DFT results

According to PBE, CdZnAl4O8 [F-43m, no. 216] ([110] axis strained uniaxially by +3%) has a volume of 10.5 A^3/atom.